Simulation summary

At the r2SCAN meta-GGA level, P_Ge-Ga_Ge in diamond-cubic Ge (Fd-3m) (at the measured lattice, charge 0, C3v symmetry, local vibrational mode: the highest of 2, 2-fold degenerate) shows a KE(defect P)/KE(mode) of 0.78, a kinetic energy fraction of the mode localised on the largest contributor of the 3 Ge neighbours at 2.41 Å from the defect P of 0.06, a squared amplitude of the normalized mass-weighted eigenvector on a Ge atom 2.41 Å from the defect P, 2nd largest of 3 such values of 0.06 and a kinetic energy fraction of the mode localised on the 3rd largest contributor of the 3 Ge neighbours at 2.41 Å from the defect P of 0.06.
According to harmonic transition-state theory on rev-vdW-DF2, the surface reaction HCO_ads → CH_ads + O_ads on TiN(100), N/Ti termination (remark: this method missed its lab check on barriers) has a log10 of the forward rate coefficient in s⁻¹ at 200 °C of 4.2, a log10 of the forward rate coefficient in s⁻¹ at 300 °C of 5.7, a log10 of the forward rate coefficient in s⁻¹ at 400 °C of 6.7 and a base-10 logarithm of the per-site reverse rate constant in s⁻¹ at 300 °C and unit coverages of 5.1.
At the RPBE//rev-vdW-DF2 level, the reaction C2H2* → 2 CH* on Al/Rh-terminated RhAl(110) (remark: not checked against measurements) shows a ΔE of reaction with adsorbates at infinite separation of 1.54 eV.
According to r²SCAN ΔSCF, an O atom (of a hydroxyl; neighbours Zn at 2.09 Å (which has 5 O), In at 2.18 Å (6 O), In at 2.34 Å (6 O); H at 0.994 Å; 0.99 Å from the defect) at interstitial H (charge +1; as a hydroxyl; nearest metals Zn at 2.3 Å, In at 2.6 Å, In at 2.6 Å, Zn at 2.6 Å and In at 3.0 Å) in amorphous In-Ga-Zn oxide (In:Ga:Zn = 4:2:3) (remark: a learned potential made the glass; the structure isn't a minimum in HSE06; includes a lasting rearrangement of the glass; without the cell's charged background, about 0.2 eV higher per unit of positive charge) has a ΔBE(O 1s) relative to the O mean in the defect-free film of 0.95 eV.